Computed values

| formula | space group | functional | bulk modulus [GPa] |
|---|---|---|---|
| InF3 | C2/m | r2SCAN | 28 |
| Sr3ZnV12O32 | Cm | r2SCAN+U | 61 |
| CeRu2OsB2 | Cmmm | r2SCAN | 251 |
| Er6Ag2In | Immm | r2SCAN | 59 |
| MnGa2 | P4/mmm | r2SCAN+rVV10 | 98 |
| RuGe53 | F-43m | r2SCAN | 72 |
| RbPO3 | P21/c | r2SCAN | 29 |
| Mg2PdCd2 | I4/mmm | r2SCAN | 67 |
| BaMn2O4 | P21/m | r2SCAN | 98 |
| LaIr4B4 | P42/n | r2SCAN | 242 |
| Rb3LaSb2O6 | P-3m1 | r2SCAN | 37 |
| CdAlAsS | R3m | r2SCAN+rVV10 | 70 |
| CuAsO4 | C2/c | PBEsol | 29 |
| GdPdZn | P-62m | r2SCAN+rVV10 | 98 |
| Ba2Y2O5 | Pbam | r2SCAN | 86 |
| Cs4BaCl6 | R-3c | r2SCAN+rVV10 | 15 |
| Rh4Zn3Sb | I4/mmm | r2SCAN | 194 |
| Hf5NiSb3 | P63/mcm | r2SCAN | 131 |
| HoCu2Si2 | I4/mmm | r2SCAN | 128 |
| SbTe2 | P21/m | r2SCAN+D4 | 21 |
| BaMg6Ga2 | P4/mmm | r2SCAN | 39 |
| RbYS2 | R-3m | r2SCAN | 46 |
| Sc2HfN3 | P-3m1 | r2SCAN | 232 |
| BaCu2O2 | I41/amd | PBEsol | 77 |